Calculated properties

[DFT-r2SCAN] LaSF (lanthanum fluorosulfide) (P4/nmm): shear modulus = 47 GPa, Young's modulus = 122 GPa
[DFT-HSE06] Mg6Se5S (C2/m): lattice thermal conductivity along a at 300 K by the Boltzmann equation in HSE06 = 4.89 W/(m K), lattice thermal conductivity along b at 300 K by the Boltzmann equation in HSE06 = 3.54 W/(m K), lattice thermal conductivity along c at 300 K by the Boltzmann equation in HSE06 = 4.68 W/(m K), free path beyond which half of the heat is carried at 300 K by the Boltzmann equation in HSE06 = 34.4 nm, mean lattice thermal conductivity with one isotope of each element at 300 K by the Boltzmann equation in HSE06 = 4.35 W/(m K), share of the heat-carrying phonons' scattering that is by four-phonon collisions in HSE06 at 300 K = 11 %
[r2SCAN, from the optical spectrum] Co2Si3 (P-3m1): plasma energy of the free electrons = 3.24 eV
[DFT-r2SCAN] Mg2RuSi2 (Immm): density = 4.19 g/cm³, energy above competing phases = 83 meV/atom, cohesive energy = 4.13 eV/atom, states at Fermi level = 0.33 per eV per atom
[DFT-r2SCAN] HgSnS3 (C2221): density = 5.05 g/cm³, energy above competing phases = 59 meV/atom, cohesive energy = 2.85 eV/atom
[r2SCAN+DMFT at 600 K with a fixed double counting, paramagnetic, from the conductivity under 0.5 eV] NdFe5Ga7 (Imm2): plasma energy of the conductivity under 0.5 eV by DMFT = 3.76 eV
[DFT-HSE06] MgCr2S4 (magnesium thiochromite) (C2/m): calculated least direct gap = 2.47 eV
[derived from AMSET without the carriers' screening of phonons (r2SCAN's bands fitted to HSE06's, with spin-orbit coupling), and from the phonons' Boltzmann equation (r2SCAN)] Ca2BiO2(AsO4) (Cmc21): peak figure of merit with electrons at 600 K for the lattice scaled from 300 K = 0.1262
[DFT-r2SCAN] (301)-oriented Y2InGa2 surface (P4/mbm): surface energy = 1.2 J/m²
[DFT-HSE06] BaCu2Te2 (Pnma): calculated band gap = 1.3 eV
[DFT-r2SCAN] (31-1)-oriented Nb2V2C3 surface (C2/m): surface energy = 2.0 J/m²
[DFT-r2SCAN] CoFeS4 (P21/c): shear modulus = 98 GPa, Young's modulus = 235 GPa
[DFT-r2SCAN] (0001)-oriented Pt3Au2 surface (R-3m): surface energy = 0.9 J/m²
[time-dependent r2SCAN] Mo3Mn3B8 (Pmm2): main peak of electron energy loss by TDDFT = 25.7 eV
[DFT-r2SCAN] VAu5 (Cmmm): shear modulus = 34 GPa, Young's modulus = 96 GPa
[DFT-r2SCAN] Al2AsP (P-4m2): lattice thermal conductivity in its best direction at 300 K by the Boltzmann equation in r2SCAN = 69.50 W/(m K)